Calculated properties

At the WC level, the (010) face of CuLaO3 (space group Pbcm) (6.3-Å-thick slab) shows an electron affinity of 4.08 eV.
According to DFT (r2SCAN), the (100) face of CdBe4Te5 (space group I-4m2) (4.1-Å-thick slab) has an electron affinity of 2.75 eV.
According to DFT (r2SCAN), the (100) face of Sr2SiO4 (space group P21/m) (10.4-Å-thick slab) has an electron affinity of 1.78 eV.
At the hybrid DFT (HSE06) level, the (110) face of GaScMg (space group F-43m) (6.8-Å-thick slab) shows an electron affinity of 3.88 eV.
According to HSE12s, the (010) surface of Sc2Te3 (space group P21/m) (6.1 Å film) has an electron affinity of 4.13 eV.
At the DFT (r2SCAN) level, the point defect S(Se) in a sheet of TeSe2 (on 1 of 24 sublattice sites) shows an electron affinity of 3.72 eV.
At the rVV10 level, a sheet of Mg2Al2Se5 (space group P-3m1) (2 layers) shows an electron affinity of 3.73 eV.
According to HLE16, the (010) face of BiCuBaTe3 (space group P21/m) (8.8-Å-thick slab) has an electron affinity of 4.02 eV.
At the hybrid DFT (HSE06) level, the (110) face of TiKPSe5 (space group C2/m) (13.5-Å-thick slab) shows an electron affinity of 4.32 eV.
At the hybrid DFT (HSE06) level, the (110) surface of Ba2GeO2Te2 (space group P21/m) (9.3 Å film) shows an electron affinity of 1.78 eV.
At the DFT (PBEsol) level, a slab cut parallel to the (001) plane of TiCaF6 (ca. 8 Å thick) shows an electron affinity of 4.67 eV.
According to optB88-vdW, the (001) face of VGaO4 (space group C2/m) (12.4-Å-thick slab) has an electron affinity of 4.82 eV.
At the DFT (r2SCAN) level, the (100) face of VAgF6 (space group C2/m) (3.9-Å-thick slab) shows an electron affinity of 6.57 eV.
At the TM level, the (010) surface of CoPTe (space group Pca21) (5.8 Å film) shows an electron affinity of 4.39 eV.
At the r2SCAN+rVV10 level, a sheet of CaSb2O4 (space group C2/m) (2 layers) shows an electron affinity of 2.14 eV.
At the DFT (PBEsol) level, the (100) surface of CdO (space group I4/m) (9.0 Å film) shows an electron affinity of 4.87 eV.
According to r2SCAN+D3(BJ), the (11-20) face of YFrO2 (space group P63/mmc) (3.5-Å-thick slab) has an electron affinity of 1.05 eV.
According to HISS+SOC, the (010) face of MgBaF4 (space group Cmcm) (21.6-Å-thick slab) has an electron affinity of 0.82 eV.
According to PBEsol+SOC, the (111) surface of Cs2UBr6 (space group Fm-3m) (19.1 Å film) has an electron affinity of 4.00 eV.
According to hybrid DFT (HSE06), the (010) face of SnPb4S4Se (space group Imm2) (8.9-Å-thick slab) has an electron affinity of 3.35 eV.
According to TM, the (010) face of B4NP2As (space group Cm) (7.6-Å-thick slab) has an electron affinity of 4.47 eV.
According to TM, the (010) face of TmSeO3Cl (space group Pnma) (6.9-Å-thick slab) has an electron affinity of 6.47 eV.
At the DFT (r2SCAN) level, the (110) face of Zn3S2Se (space group Cmc21) (11.3-Å-thick slab) shows an electron affinity of 3.41 eV.
At the optB88-vdW level, a (110) film of Al2PAs (about 8 Å thick, with N for the outermost As) shows an electron affinity of 4.15 eV.
According to DFT (r2SCAN), the (010) surface of LiSeAsS (space group Cm) (13.2 Å film) has an electron affinity of 4.41 eV.
At the r2SCAN+SOC level, the (001) face of ordered Si0.5Sn0.5 (space group Fmmm) (5.5 Å film with H-terminated surfaces) shows an electron affinity of 3.94 eV.
According to DFT (r2SCAN), the (110) surface of LaTeO4F (space group C2/m) (11.8 Å film) has an electron affinity of 5.22 eV.
According to hybrid DFT (HSE06), the (100) face of Zn2Ge3O8 (space group C2/m) (9.6-Å-thick slab) has an electron affinity of 2.86 eV.
According to DFT-LDA, the (010) surface of Ba2SrS3 (space group Immm) (9.3 Å film) has an electron affinity of 2.48 eV.
According to r2SCAN+D4, the (100) face of CuThPO (space group P4/nmm) (3.9-Å-thick slab) has an electron affinity of 3.82 eV.
According to TASK, a freestanding sheet of AlGaS3 (space group Cmc21) (2-layer stack) has an electron affinity of 3.05 eV.
According to r2SCAN+D3(BJ)-ATM, the (010) face of Zr2Y2O7 (space group C2/m) (9.4-Å-thick slab) has an electron affinity of 1.78 eV.